{"formula": "reaction Cu(P(CH3)3)(Cp)* → Cu(Cp)* + P(CH3)3* on Al-terminated θ-CuAl2(001) precovered with 15.9 Al per nm²", "case": "periodic surface cell of 1.83 square nanometres", "xc": "RPBE//rev-vdW-DF2", "transition-state energy referenced to the vapor-phase reactant [eV]": -0.08, "difference in gas-referenced transition-state energy between the covered and clean surfaces (covered − clean) [eV]": -0.03}
{"formula": "Al3Sc", "sg": "Pm-3m, no. 221", "case": "L12, balanced biaxial stretching of the (110) plane (equal strains), normal direction free to relax", "xc": "RPBE", "remark": "not checked against measurements; in r2SCAN an instability sets in before the peak", "ideal biaxial strength (first maximum of the true stress) [GPa]": 13.7, "engineering strain at the ideal biaxial strength [%]": 20}
{"formula": "MoF6(ads) → MoF5(ads) + F(ads) on Mo(110) at a F precoverage of 10.7 nm⁻²", "case": "periodic surface cell of 1.12 square nanometres", "xc": "harmonic transition-state theory on optB88-vdW//rev-vdW-DF2", "remark": "the same calculation in rev-vdW-DF2 missed its lab check on clean surfaces' barriers; the layer rearranges into a higher form than its reference, and a lower one may exist; an adsorbed state may be short-lived; it may split as it lands; the layer has a lower arrangement that the search missed; DFT didn't follow the whole path", "log10 of the reverse rate constant in s⁻¹ at 300 °C, per site at unit coverages": 2.4}
{"formula": "borophosphosilicate glass with a 3:2:14 molar ratio of boron to phosphorus to silicon (model composition Si28B6P4O75)", "case": "reaction P-O + HCl → P-Cl + H-O of one molecule with one P-O bond, initial state with the molecule next to a single representative bond, d(P–O) = 1.56 Å, ∠P–O–Si = 138°, attacked P bonded to 4 O, leaving O to 1 P + 1 Si", "xc": "r2SCAN+rVV10", "remark": "the glass is a bond-switching model", "separation between the P under attack and the departing O [angstrom]": 1.56, "interatomic distance from the attacked P center to the Cl of the reacting molecule [angstrom]": 6.10, "Cl(molecule)–H(transferred) distance [angstrom]": 1.29, "O(leaving)–H(transferred) distance [angstrom]": 4.21}
{"formula": "Ni2Si", "sg": "Pnma, no. 62", "case": "molybdenum substituting for silicon", "xc": "r2SCAN meta-GGA", "QTAIM atomic charge q(Mo) [e]": 0.76, "Mo site moment, m(Mo) [μB]": 0, "V_rel [Å³]": 5.9, "d_min(Mo-Ni) [angstrom]": 2.40, "d_min(Mo-Si) [angstrom]": 2.93}
{"formula": "AlN", "sg": "P63mc", "case": "ordered alloy with Y on 1 of 4 Al sites, wurtzite structure, neutral Al3YN4 cell of symmetry P3m1, Y fills whole (0001) planes, in tension along [0001], other stresses relaxed", "xc": "r2SCAN meta-GGA", "remark": "the cell distorts with no load, and only one orientation of that was followed; a plane has slipped, so the cell is no longer wurtzite", "Al-N bond length (most elongated bond of this type) under a tensile strain of 0% [angstrom]": 1.860, "Al-N bond length (most elongated bond of this type) under a tensile strain of 1% [angstrom]": 1.870, "Al-N bond length (most elongated bond of this type) under a tensile strain of 2.5% [angstrom]": 1.888, "Al-N bond length (most elongated bond of this type) under a tensile strain of 5% [angstrom]": 1.921, "Al-N bond length (most elongated bond of this type) under a tensile strain of 7.5% [angstrom]": 1.959, "Al-N bond length (most elongated bond of this type) under a tensile strain of 10% [angstrom]": 2.004}
{"formula": "surface step HBr* + O* → OH* + Br* on tetragonal MoSi2(110) (mixed Mo/Si termination)", "xc": "optB88-vdW//rev-vdW-DF2", "remark": "not checked against measurements", "surface reaction energy ΔE, each adsorbate in its own cell [eV]": -0.89}
{"formula": "Al(CH3)Cl2(a) → AlCl2(a) + CH3(a) on the cobalt (0001) surface", "xc": "harmonic transition-state theory on rev-vdW-DF2", "remark": "this method missed its lab check on barriers; a bond is so stretched that an adsorbate may be little more than its pieces; the barrier may be far too high, as the path may not begin at the reactant's lowest pose; no saddle, as the path falls straight to the products", "base-10 logarithm of the forward reaction rate constant in s⁻¹ at 200 °C": 8.5, "base-10 logarithm of the forward reaction rate constant in s⁻¹ at 300 °C": 9.1, "base-10 logarithm of the forward reaction rate constant in s⁻¹ at 400 °C": 9.5}
{"formula": "undercoordinated In with one dangling bond, two bonds to P and one to O near the interface of Al2O3-capped, In-terminated InP(001)", "case": "0.4 Å into the InP from interface 2, the lower cation-terminated (001) face of InP against Al2O3, total charge 0, reaction: In-H → H in one of that atom's back bonds", "xc": "r2SCAN + transition-state theory with a kT/h prefactor", "remark": "one path at one site in one model; the bonds that change differ from those named; not checked against measurements", "log₁₀ of the forward reaction rate (s⁻¹) including zero-point energy at 125 °C": -1.7, "log₁₀ of the forward reaction rate (s⁻¹) including zero-point energy at 400 °C": 4.5}
{"formula": "amorphous InGaZnO_x (In/Ga/Zn molar ratio 2/1/2)", "case": "O atom (neighbours Ga at 1.91 Å (which has 4 O), In at 2.20 Å (5 O), In at 2.30 Å (6 O), In at 2.50 Å (6 O); 2.46 Å from the defect) at an O vacancy holding one H (charge +1; as H on metal; the missing O was bonded to 2 In and 1 Ga; nearest metals In at 2.0 Å, Ga at 2.0 Å, In at 2.1 Å, Ga at 3.2 Å and Zn at 3.6 Å)", "xc": "r2SCAN ΔSCF", "remark": "not checked against measurements; a learned potential made the glass; includes a lasting rearrangement of the glass; without the cell's charged background, about 0.2 eV higher per unit of positive charge", "ΔE_B(O 1s) with respect to the pristine-film O average [eV]": -0.07}
{"formula": "low-cristobalite SiO2(101) (single-silanol coverage: 4.9 nm⁻²)", "case": "band of the antisymmetric N-H stretch of NH2 bonded to Hf (one mode per cell) at the reacting site after the step O-HfBr3* + NH3 → O-HfBr2(NH2)* + HBr (earlier: HfBr4 binds at O-H and loses Br as HBr), slab model with a cell area of 1.6 nm²", "xc": "rev-vdW-DF2", "remark": "such values missed their lab check in r2SCAN+rVV10; the product may have lower forms", "ω_harm [cm^-1]": 3461}
{"formula": "the aqueous cleavage of the Nb-O bond of NbO(OH)2-ONbO(OH)2 (a cluster model of Nb2O5) by OH⁻", "case": "3 further explicit waters, etchant at 1 mol/L, hydrolysis", "xc": "r2SCAN-D4/SMD//B3LYP-D4", "remark": "this method missed its lab check; the change with temperature is unreliable; rough, as its top isn't a saddle; the metal has fewer neighbors than in many solids, so may react far more easily than its film; the metal may hold too few waters; ωB97M-V's barriers on metals are below measured ones; forms with a further bridge, which can be much lower, were left out", "log10 of the reaction rate per bond in 1/s from the Eyring equation at 80 °C with 1 M etchant": 8.7}
{"formula": "InGaZnO4 (amorphous, 6.9 surface OH per nm²)", "case": "Hf atom (in C6H17HfN2O; bonded to O and 2 N, and to 3 O of the surface) of the adsorbed product of the step O-Hf(NEtMe)3* + H2O → O-Hf(NEtMe)2(OH)* + HNEtMe (earlier: Hf(NEtMe)4 binds at O-H and loses NEtMe as HNEtMe), θ = 0.86 nm⁻²", "xc": "r2SCAN ΔSCF on r2SCAN+rVV10 geometries", "remark": "not checked against measurements; one small patch, and a learned potential made the glass; the surface is metastable, as it has a lower form; the product may have lower forms; less sure for a transition metal in a compound", "Hf 4f7/2 core-level shift (CLS) referenced to Hf coordinated by 4 N in the free Hf(NEtMe)4 molecule [eV]": 0.29, "Hf 4f7/2 ΔBE (initial state) relative to Hf bonded to 4 N in gaseous tetrakis(ethylmethylamino)hafnium [eV]": 0.84, "final-state (screening) contribution to the Hf 4f7/2 core-level shift relative to Hf bonded to 4 N in gaseous Hf(NEtMe)4 [eV]": -0.55}
{"formula": "baddeleyite (ZrO2)", "case": "gallium substituting for zirconium adjacent to chlorine substituting for oxygen, O site (3 × Zr, 2.05–2.16 Å), q = -2", "xc": "r2SCAN meta-GGA", "Bader atomic charge at a single Zr site (distance to defect centre: 3.1 Å) [e]": 2.60, "mean Bader charge on 2 O atoms at 3.4 Å from the defect centre [e]": -1.31, "Bader atomic charge at a single Zr site (distance to defect centre: 3.4 Å) [e]": 2.67, "Bader charge on a single O atom at 3.5 Å from the defect centre, the lower of 2 distinct values there [e]": -1.35, "Bader charge of one O atom 3.5 Å from the defect center (higher value of the 2 types at that distance) [e]": -1.29, "Bader atomic charge at a single Zr site (distance to defect centre: 3.6 Å) [e]": 2.63}
{"formula": "zircon (ZrSiO4)", "case": "silicon–oxygen divacancy, charge -1, spin 1/2, about C1 symmetry, nucleus: Zr with 8 O at 2.07 to 2.28 Å, 2.07 Å from the atom with the most spin", "xc": "DD-PBE0 on HSE06 geometries", "remark": "this charge is never the stable one; the isotropic part is numerically unsure by about 3 MHz; the isotropic part lacks core polarization", "⁹¹Zr isotropic hyperfine coupling constant [MHz]": 2.65}
{"formula": "bare Cu(111)", "case": "one impact of a neutral 5 eV F atom, incident along the normal, on a line that passes 0.71 Å from Cu at the top and 1.90 Å from Cu at the top, slab at 0 K, depths below the host's highest atom, negative above it", "xc": "r2SCAN molecular dynamics", "remark": "one trajectory, not a mean", "depth coordinate of the projectile at time 44.3 fs [angstrom]": -1.43, "depth coordinate of the projectile at time 53.5 fs [angstrom]": -1.71, "depth coordinate of the projectile at time 159.4 fs [angstrom]": -1.94, "depth coordinate of the projectile at time 336.9 fs [angstrom]": -1.76, "depth coordinate of the projectile at time 482.2 fs [angstrom]": -1.68, "depth coordinate of the projectile at time 686.2 fs [angstrom]": -1.47}